Computed values

| Crystal | Symmetry | System | Theory | Remark | Highest-frequency Γ mode without LO–TO splitting [cm-1] |
|---|---|---|---|---|---|
| BaLa2ZrO6 | R3 | - | r2SCAN meta-GGA | without LO-TO splitting | 598 |
| fct iron platinum | - | - | MACE-MPA-0 (machine-learned potential) | without LO-TO splitting | 198 |
| Hg3Zn3Se4Te2 | Cm | - | PET-OMat-S+D3(BJ) (machine-learned potential) | without LO-TO splitting | 208 |
| K2PtAs2 | Cmcm | lattice fixed to that of K2PtP2 | r2SCAN meta-GGA | without LO-TO splitting | 292 |